Computed values

formula  system  functional  remark  Ir 4f7/2 BE (vs. E$_F$, one-point calibration to experiment) [eV]  binding energy offset of the iridium 4f7/2 photoemission peak from the substrate's own peak [eV]
Ir(111)-(2×2) with 0.25 ML of O in fcc sites  surface Ir atom (bonded to O and 9 Ir, and to Ti of the adsorbate; 1.2 Å below the adsorbate-free surface's top heavy atom; one of 2 alike) beside reacted TiI4 (split into I3Ti (on Ir and O) and I (on Ir)), 0.98 nm⁻² coverage  RPBE ΔSCF on r2SCAN+rVV10 geometries  its lab check passed, but had no case like this; other products may be lower  60.64  -0.17